Computed values

Na₃Sn₂F₆Cl [R-3c, #167]
functional: PBEsol
formation energy: -2.37 eV/atom

FeCoGa [I4mm, #107]
functional: PBEsol
elastic constant C12: 142.6 GPa
elastic constant C13: 169.3 GPa
elastic constant C33: 212.7 GPa
elastic constant C44: 124.8 GPa
largest spin moment on one atom: 2.244 μB
Poisson's ratio (Hill average): 0.341

BaPt₂P₂ [I4/mmm, #139], neutral Pᵢ, supercell size: 25 atoms, reference: pure elements
functional: PET-OMAD-S (machine-learned potential)
formation energy: 1.64 eV

Y₂CrPt₃Si₄ [P-4m2, #115], neutral Pt_Si (site 1 of 3), supercell size: 30 atoms, reference: pure elements
functional: r2SCAN+rVV10
formation energy: 1.00 eV

Sc2PAs [P63/mmc], (11-20) surface, 9.4 Å film
functional: AM05
density of states within about 0.2 eV of the Fermi level: 0.329 states/eV per atom

BaCaS2 [P63/mmc], Pb substituting for Ca, 1 in 8
functional: rev-vdW-DF2
remark: doubtful: it includes the strain energy of another functional's geometry
substitution energy: 3.34 eV

(100)-oriented LaAgOSe surface [P4/nmm, #129], slab thickness = 6.1 Å
functional: LDA
ionization potential: 3.88 eV

Nb₃MoN₄ [P-6m2, #187]
functional: AM05
density of states within about 0.4 eV of the Fermi level: 0.338 states/eV per atom

(110)-oriented Tl₂Cu₂SnSe₄ surface [Fmm2, #42], slab thickness = 4.0 Å
functional: r2SCAN
surface energy: 0.25 J/m2

(100)-oriented ScHfIr₂ surface [I4/mmm, #139], slab thickness = 4.4 Å
functional: r2SCAN
work function: 3.97 eV

Cu₂Ti₃CrS₈ [R-3m, #166]
functional: r2SCAN
remark: not the ground state
density of states within about 0.4 eV of the Fermi level: 0.368 states/eV per atom
largest spin moment on one atom: 2.802 μB

Mg₆ZnGa [Fmmm, #69], In_Mg (next to 2 Ga, 8 Mg and 2 Zn), substituted fraction x = 1/24
functional: HSE06
density of states within about 0.4 eV of the Fermi level: 0.346 states/eV per atom

(10-10)-oriented TaCrAlC surface [P6₃mc, #186], slab thickness = 12.9 Å
functional: r2SCAN
remark: doubtful: differences from other cells or methods may come from unequal k-meshes, smearings or other settings
largest spin moment on one atom: 2.729 μB

(100)-oriented BaSr₂CaSb₂O surface [I4mm, #107], slab thickness = 7.4 Å
functional: PBEsol
work function: 3.05 eV

(110)-oriented IrGaGe₂ surface [Cmcm, #63], slab thickness = 7.1 Å
functional: vdW-DF3-opt2
remark: doubtful: it includes the strain energy of another functional's geometry
surface energy: 1.34 J/m2

HfPb₅O₈ [Cccm, #66], pair in the close arrangement
functional: HSE06
calculated widest gap near the Fermi level: 2.553 eV
calculated gap between filled and empty levels: 2.553 eV
interaction energy of the pair (negative for attraction): -0.385 eV

WVS3Se [Imm2], As substituting for S (site 2 of 3), 1 in 12
functional: HSEsol
net spin moment of the cell: 4.765 μB
largest spin moment on one atom: 1.301 μB

Zr3TaS8 [R-3m], neutral S vacancy (next to 1 Ta and 2 Zr), 24-atom cell, from the pure elements
functional: rVV10
formation energy: 3.81 eV

(100)-oriented Ca₄BiTe₂Br surface [I4/mmm, #139], slab thickness = 12.5 Å
functional: HSE06
surface energy: 0.32 J/m2

TiRhAl₅ [P4/mmm, #123], Ir_Rh, substituted fraction x = 1/4
functional: PBEsol
density of states within about 0.4 eV of the Fermi level: 0.413 states/eV per atom

(11-20)-oriented Pd₂AsTe surface [P-6m2, #187], slab thickness = 4.0 Å
functional: HSEsol
remark: doubtful: it includes the strain energy of another functional's geometry
surface energy: 0.52 J/m2

CaLaCuTe3 [Cmcm], neutral Cu-on-Te antisite (6-fold site), 36-atom cell, from the pure elements
functional: HSE06
remark: doubtful: it includes the strain energy of another functional's geometry
formation energy: 4.24 eV

WMoPtAl9 [P312], Zn substituting for Al (site 4 of 4), 1 in 27
functional: PBEsol
density of states within about 0.4 eV of the Fermi level: 0.449 states/eV per atom

HfTe [P-6m2, #187]
functional: HSE12
density of states within about 0.4 eV of the Fermi level: 0.106 states/eV per atom